Calculated properties

Formula	Symmetry	System	Functional	Remark	Result	experiment
indium(II) sulfide	Pnnm	uniaxial strain ∥ [001]: +1.5%	HSE06	-	largest In–ligand distance in the first coordination shell 2.804 Å; average transverse strain -0.541 %	-
C16H28N2S2Zn	C2	-	r2SCAN	doubtful: it includes the strain energy of another functional's geometry	formation energy -0.17 eV/atom	-
RuNi5	Amm2	-	MACE-MPA-0 (machine-learned potential)	-	V/N 11.5 Å^3/atom	-
Al5PtCo2	I4/mmm	-	EAM (force field)	doubtful: it relaxed to a cell whose proportions differ from the given one's by over 8%	c44 64.37 GPa; Poisson's ratio (Hill) 0.345; longitudinal wave velocity of the polycrystalline aggregate 5.641 km/s; transverse wave speed cT in a polycrystalline solid 2.745 km/s; θD from the mean sound velocity 376.0 K	-
MgNbRh2	Fm-3m	-	TPSS	-	near-Fermi-level density of states (DOS, window half-width ≈ 0.2 eV) 0.817 states/eV per atom; Fermi velocity averaged over the Fermi surface 2.752 10⁵ m/s	-
Pt2Al	Pmma	under biaxial strain of -1.5% in the (001) plane	r2SCAN	-	largest Al–ligand distance in the first coordination shell 2.969 Å; strain along the (001) plane normal 1.411 %	-
YReFe4	F-43m	-	MACE-MPA-0 (machine-learned potential)	-	V/N 14.2 Å^3/atom	-
HfPtTe4	P1	-	mTASK	-	calculated bandgap energy 0.21 eV	-
In3Al2Ga2P2As5	Cm	-	r2SCAN	-	V/N 24.4 Å^3/atom	-
C20H16Br4FeS8Se8	P-1	-2.4% biaxial strain in the (010) plane	rVV10	doubtful: the cell isn't fully relaxed	magnetization M 0.08 μB per atom	-
Ta5Fe	P4/mmm	-	LAK	-	near-Fermi-level density of states (DOS, window half-width ≈ 0.2 eV) 0.827 states/eV per atom; spin polarisation of the electronic states near the Fermi level 4.89 %; largest local spin magnetic moment μ_spin 2.060 Bohr magnetons	-
Fe5Pt3	I-4m2	-	optPBE-vdW	-	magnetization M 1.87 μB per atom	-
MnFe2PtNi2	Pmmm	-	TASK	-	calculated bandgap energy 0.00 eV	-
Hf4CO2N	P4/mmm	-	MACE-MPA-0 (machine-learned potential)	-	B0 256 GPa	-
ScPtAuCu	Pmmm	-	optB88-vdW	-	near-Fermi-level density of states (DOS, window half-width ≈ 0.2 eV) 0.706 states/eV per atom; Fermi velocity averaged over the Fermi surface 3.610 10⁵ m/s	-
YFe2Ge2	I4/mmm	lattice fixed to that of YPt2Ge2	HSE06	-	magnetization M 1.16 μB per atom	-
C2H6Hg2O6S2	C2/c	pressurized to 1.5 GPa	MS0	-	calculated bandgap energy 3.40 eV	-
FeNi2S4	C2/m	-	SevenNet-l3i5 (machine-learned potential)	doubtful: the cell is unstable against strain in DFT	shear modulus (VRH average) 26.71 GPa; Hill Young's modulus EH 73.38 GPa; Poisson's ratio (Hill) 0.374; longitudinal wave velocity of the polycrystalline aggregate 5.079 km/s; transverse wave speed cT in a polycrystalline solid 2.280 km/s; θD from the mean sound velocity 318.3 K	-
TiNbMo5	Fmm2	uniaxial strain ∥ [010]: -1%	r2SCAN	-	a 3.176 Å; lattice constant b 4.476 Å; cell parameter along the c axis 31.59 Å; density 9.180 g/cm^3; mean nearest-neighbour distance 2.722 Å; shortest center-to-vertex distance in the Ti coordination polyhedron 2.735 Å	-
Pb2Sn2AsSb3	C2/m	-	r2SCAN	-	average distance from the Pb site to its 4 nearest neighbors 3.103 Å	-
Ge2SeTe	Cm	-	TASK	-	calculated bandgap energy 0.94 eV	-
C4H6N4O3Se2	P-1	-	HSEsol	-	CBM effective mass 2.52 m_0	-
Sn5STe4	C2/m	-	optB86b-vdW	-	calculated bandgap energy 0.00 eV	-
TiAg	Pm-3m	-	PBEsol	-	B0 126 GPa	-
cubic perovskite BaNbO3	Pm-3m	under biaxial strain of -1% in the (110) plane	PBEsol+DMFT	-	maximum long-time d-shell magnetic moment in the paramagnetic phase 0.214 Bohr magnetons; maximum instantaneous local moment of a d shell 1.487 Bohr magnetons; effective mass enhancement 1.244	-
L12 FePt3	Pm-3m	+1.6% biaxial strain in the (001) plane, other dimensions held	PBEsol	not the ground state; doubtful	spin-orbit-induced magnetic anisotropy energy (positive for an easy axis) -0.133 meV atom⁻¹; magneto-crystalline anisotropy energy (MAE) per volume (positive values favour an easy axis) -1.438 MJ/m³; orbital magnetic moment of the most magnetic element 0.078 Bohr magnetons	FePt3 (chemically disordered, Fm-3m): magnetic anisotropy constant 0.006 MJ/m³ (film, uniaxial Ku, disordered by ion irradiation)
PuB12	Fm-3m	-	HSE12s	-	calculated bandgap energy 0.00 eV	-
Mn3Co4Pb	P4/mmm	lattice fixed to that of Mn3Co4Ge	PBEsol	-	magnetization M 1.62 μB per atom	-
Ni2AuIn	P4/mmm	-	PBEsol	-	near-Fermi-level density of states (DOS, window half-width ≈ 0.4 eV) 0.560 states/eV per atom; ΔE vs. Fm-3m order 44.98 meV atom⁻¹	-
RbPbBi	P63mc	-	r2SCAN	-	B0 19 GPa	-
SrNiF6	R-3	-	LDA+U	-	CBM effective mass 3.02 m_0	-
RbGaHf2O6	P4/mmm	under biaxial strain of +3% in the (110) plane	r2SCAN	-	strain along the (110) plane normal -1.615 %	-